{"formula": "PrNdO2(CN2)", "sg": "#156", "xc": "r2SCAN meta-GGA", "n-type DOS effective mass [m_e]": 1.7, "effective density of states in the conduction band at room temperature [cm^-3]": 5.7e+19, "energy difference between the first and second conduction bands [eV]": 1.05, "valence-band hole effective mass [m_e]": 3.0, "hole DOS mass mdh [m_e]": 7.2, "effective density of states in the valence band at room temperature [cm^-3]": 4.9e+20}
{"formula": "CaV2(PO4)3", "sg": "#5", "xc": "r2SCAN+U", "n-type DOS effective mass [m_e]": 10, "effective density of states in the conduction band at room temperature [cm^-3]": 8e+20, "energy separation to the next conduction band of the same spin [eV]": 0.00, "hole DOS mass mdh [m_e]": 15, "effective density of states in the valence band at room temperature [cm^-3]": 1.5e+21, "separation of the two highest valence bands in the VBM spin channel [eV]": 0.00}
{"formula": "KCo2PdBr8", "sg": "#2", "xc": "r2SCAN+U+rVV10", "n-type DOS effective mass [m_e]": 5.7, "effective density of states in the conduction band at room temperature [cm^-3]": 3.4e+20, "energy separation to the next conduction band of the same spin [eV]": 1.90, "opposite-spin CB edge relative to the overall CB minimum [eV]": 0.19, "valence-band hole effective mass [m_e]": 1.9, "hole DOS mass mdh [m_e]": 1.4}
{"formula": "Y4MnSe7", "sg": "#8", "xc": "r2SCAN+rVV10", "n-type DOS effective mass [m_e]": 0.75, "effective density of states in the conduction band at room temperature [cm^-3]": 1.6e+19, "energy separation to the next conduction band of the same spin [eV]": 0.41, "valence-band hole effective mass [m_e]": 1.0, "hole DOS mass mdh [m_e]": 1.4, "effective density of states in the valence band at room temperature [cm^-3]": 4e+19}
{"formula": "SrY2F8", "sg": "#12", "xc": "r2SCAN meta-GGA", "n-type DOS effective mass [m_e]": 1.1, "effective density of states in the conduction band at room temperature [cm^-3]": 2.9e+19, "energy difference between the first and second conduction bands [eV]": 0.61, "valence-band hole effective mass [m_e]": 7.3, "hole DOS mass mdh [m_e]": 7.5, "effective density of states in the valence band at room temperature [cm^-3]": 5.2e+20}
{"formula": "Tl2UO4", "sg": "I4/mmm", "xc": "r2SCAN meta-GGA", "n-type DOS effective mass [m_e]": 20, "effective density of states in the conduction band at room temperature [cm^-3]": 2.2e+21, "energy difference between the first and second conduction bands [eV]": 0.09, "valence-band hole effective mass [m_e]": 0.64, "hole DOS mass mdh [m_e]": 0.85, "effective density of states in the valence band at room temperature [cm^-3]": 2e+19}
{"formula": "PbCu4(SeO3)4Br2", "sg": "#15", "xc": "r2SCAN meta-GGA", "n-type DOS effective mass [m_e]": 5.9, "effective density of states in the conduction band at room temperature [cm^-3]": 3.6e+20, "energy separation to the next conduction band of the same spin [eV]": 0.00, "valence-band hole effective mass [m_e]": 25, "hole DOS mass mdh [m_e]": 11, "effective density of states in the valence band at room temperature [cm^-3]": 8.8e+20}
{"formula": "rubidium zirconium phosphate (RbZr2(PO4)3)", "sg": "#167", "xc": "r2SCAN meta-GGA", "n-type DOS effective mass [m_e]": 7.1, "effective density of states in the conduction band at room temperature [cm^-3]": 4.7e+20, "energy difference between the first and second conduction bands [eV]": 0.00, "valence-band hole effective mass [m_e]": 3.0, "hole DOS mass mdh [m_e]": 2.9, "effective density of states in the valence band at room temperature [cm^-3]": 1.3e+20}
{"formula": "CaTi2O5", "sg": "#59", "xc": "r2SCAN meta-GGA", "n-type DOS effective mass [m_e]": 2.1, "effective density of states in the conduction band at room temperature [cm^-3]": 7.8e+19, "energy difference between the first and second conduction bands [eV]": 0.34, "valence-band hole effective mass [m_e]": 3.3, "hole DOS mass mdh [m_e]": 5.0, "effective density of states in the valence band at room temperature [cm^-3]": 2.8e+20}
{"formula": "tristrontium diarsenate (Sr3(AsO4)2)", "sg": "#166", "xc": "r2SCAN meta-GGA", "n-type DOS effective mass [m_e]": 0.43, "effective density of states in the conduction band at room temperature [cm^-3]": 7e+18, "energy difference between the first and second conduction bands [eV]": 1.10, "valence-band hole effective mass [m_e]": 3.5, "hole DOS mass mdh [m_e]": 6.1, "effective density of states in the valence band at room temperature [cm^-3]": 3.8e+20}
{"formula": "strontium metasilicate (SrSiO3)", "sg": "#167", "xc": "r2SCAN meta-GGA", "n-type DOS effective mass [m_e]": 0.48, "effective density of states in the conduction band at room temperature [cm^-3]": 8.3e+18, "energy difference between the first and second conduction bands [eV]": 1.33, "valence-band hole effective mass [m_e]": 15, "hole DOS mass mdh [m_e]": 21, "effective density of states in the valence band at room temperature [cm^-3]": 2.5e+21}
{"formula": "SrBi2Mo4O16", "sg": "#15", "xc": "r2SCAN meta-GGA", "n-type DOS effective mass [m_e]": 5.8, "effective density of states in the conduction band at room temperature [cm^-3]": 3.5e+20, "energy difference between the first and second conduction bands [eV]": 0.00, "valence-band hole effective mass [m_e]": 2.4, "hole DOS mass mdh [m_e]": 4.2, "effective density of states in the valence band at room temperature [cm^-3]": 2.1e+20}
{"formula": "BiMgInCl6", "sg": "P-31c", "xc": "r2SCAN+rVV10", "n-type DOS effective mass [m_e]": 1.1, "effective density of states in the conduction band at room temperature [cm^-3]": 2.7e+19, "energy difference between the first and second conduction bands [eV]": 0.09, "valence-band hole effective mass [m_e]": 1.1, "hole DOS mass mdh [m_e]": 1.7, "effective density of states in the valence band at room temperature [cm^-3]": 5.7e+19}
{"formula": "ordered Mg0.5Cd0.5Te", "sg": "#156", "xc": "r2SCAN+rVV10", "n-type DOS effective mass [m_e]": 1.1, "effective density of states in the conduction band at room temperature [cm^-3]": 3.1e+19, "energy difference between the first and second conduction bands [eV]": 1.60, "valence-band hole effective mass [m_e]": 1.3, "hole DOS mass mdh [m_e]": 3.6, "effective density of states in the valence band at room temperature [cm^-3]": 1.7e+20}
{"formula": "lithium perchlorate (LiClO4)", "sg": "#62", "xc": "r2SCAN meta-GGA", "n-type DOS effective mass [m_e]": 0.87, "effective density of states in the conduction band at room temperature [cm^-3]": 2e+19, "energy difference between the first and second conduction bands [eV]": 0.43, "valence-band hole effective mass [m_e]": 3.5, "hole DOS mass mdh [m_e]": 6.1, "effective density of states in the valence band at room temperature [cm^-3]": 3.8e+20}
{"formula": "RbKBa2Br6", "sg": "#146", "xc": "r2SCAN+rVV10", "n-type DOS effective mass [m_e]": 0.42, "effective density of states in the conduction band at room temperature [cm^-3]": 6.8e+18, "energy difference between the first and second conduction bands [eV]": 0.99, "valence-band hole effective mass [m_e]": 12, "hole DOS mass mdh [m_e]": 9.4, "effective density of states in the valence band at room temperature [cm^-3]": 7.2e+20}